First-principles data

Zn/Zr co-substituted wurtzite Al₀.₇₅Sc₀.₂₅N with cation-site fractions of 2.08% Zn and 2.08% Zr, fully relaxed, one Al₃₄Sc₁₂ZrZnN₄₈ SQS, uniform switching through the layered hexagonal (P6_3/mmc) structure by r2SCAN+rVV10 (remark: not checked against measurements) => ferroelectric switching energy barrier 115.2 meV per formula unit, ΔE(reversed − initial), same dopant site occupancy 6.7 meV per formula unit, Ps along c (ΔP/2) 115.4 μC/cm2
H-covered InN(0001), reaction Ga(CH3)3(g) + H* → Ga(CH3)2* + CH4(g) (exchange with a surface group; the molecule's C atom bonds to the surface group's H atom, and the rest of the molecule stays on the surface) at a surface In atom, H on three top atoms in four, 1.30 nm² cell by HSE06-D3(BJ)//r2SCAN+rVV10 (remark: not checked against measurements) => ΔE_ads before reaction (negative if bound) -1.16 eV, reaction energy from separated reactants to separated products -1.69 eV, reaction energy from separated reactants to adsorbed products, before desorption -1.84 eV, desorption energy of the gaseous product 0.15 eV
added Ru atom in a-WO₃, total cell charge 0, mean over cells of the lowest-energy site by DFT (r2SCAN) (remark: a learned potential made the glass; charge or spin leaves the guest in some cells) => net Bader charge of Ru 1.18 e, total magnetization 1 Bohr magnetons
diamond cubic Si, pair made of a substitutional antimony dopant and a chlorine interstitial, charge-state-specific ground-state geometry by DFT (r2SCAN) => Ω_rel at q = 0 29.6 Å3, lowest (most negative or least positive) strain derivative of the formation energy among defect orientations, (001) biaxial tension, q = 0 -241 meV/%, maximum dE_f/dε over defect orientations for biaxial tensile strain in the (001) plane, charge state 0 -207 meV/%, strain sensitivity of the defect formation energy under [110] uniaxial tensile stress, signed minimum over orientations (q = 0) -183 meV/%, highest slope of formation energy vs. tensile strain among defect orientations, uniaxial stress along [110], charge 0 -41 meV/%
Ta₂O₅ in the amorphous state, reaction Ta-O + CH3OH → Ta-OCH3 + H-O of one molecule with one Ta-O bond, single site chosen for a low-energy TS and product: bond length 1.97 Å, Ta under attack bound to 6 O, departing O bound to 2 Ta with a bond angle of 171° by PBE0-D3(BJ) on r2SCAN+rVV10 geometries (remark: barely checked against measurements; a learned potential made the glass; other bonds change too; probably about 0.2 eV too low, to judge by coupled cluster on molecules; the search is unsure in glasses with a metal; the attacked bond doesn't fully break) => barrier height ΔE‡ relative to the infinitely separated molecule and glass 0.27 eV, activation energy Ea from the lowest-energy pre-reaction state at the bond 0.48 eV
hydroxylated rutile SnO2(110), with 4.7 terminal OH and 4.7 bridging OH per nm², reaction OH* + AcOH → OAc* + H2O (surface group's replacement), 1.29 nm² cell by transition-state theory on rev-vdW-DF2//r2SCAN+rVV10 (remark: not checked against measurements; sensitive to the slab's thickness) => lg(k/s⁻¹), adsorbed state → TS, at 300 °C 3.8, lg(k/s⁻¹), adsorbed state → TS, at 400 °C 5.0
amorphous InGaZnO₄ generated with a cooling rate of 270 K/ps, O atom (bonded to 3 In and 1 Zn; 3.42 Å from the defect) at an O vacancy (charge +2; the missing O was bonded to 1 In and 2 Ga; nearest metals Ga at 2.0 Å, In at 2.1 Å, In at 2.8 Å, Ga at 3.0 Å and Ga at 3.1 Å) by DFT (r2SCAN) (remark: not checked against measurements; a learned potential made the glass; without the cell's charged background, about 0.2 eV higher per unit of positive charge; with the core hole its sign may differ) => initial-state ΔBE(O 1s) vs. the O mean in the defect-free film 0.43 eV, initial-state chemical shift of the O 1s XPS binding energy from the same atom's defect-free value -0.04 eV
Al-Ir compound Al₃Ir (P6₃/mmc), freestanding nanowire (growth direction [21̄1̄0], diameter 0.95 nm), 20 atoms/cell, cell formula Al₁₅Ir₅ by RPBE on rescaled r2SCAN geometries (remark: not checked against measurements) => energy per atom relative to the bulk crystal at 0 K 0.565 eV/atom, excess energy per unit nominal surface area at 0 K 1.38 J/m2